Simulation summary

## YCu9Ga2 [I41/amd]
r²SCAN results
G: 31 GPa
E-modulus: 87 GPa

## Ce4Ni3Pt [Pmm2]
r²SCAN results
G: 13 GPa
E-modulus: 36 GPa

## rocksalt scandium bismuthide [Fm-3m], temperature: 1200
PET-MAD, by classical dynamics at 300 K results
linear thermal expansion coefficient at 300 K from molecular dynamics with a universal interatomic potential: 13.2 10⁻⁶/K

## Ni3Si [Pm-3m], interstitial B
r²SCAN results
B–host binding energy for a single guest atom: -0.98 eV
relaxation volume of one B interstitial: 9.8 Å^3
M_tot(host cell + one B atom) − M_tot(host cell): 0.00 μB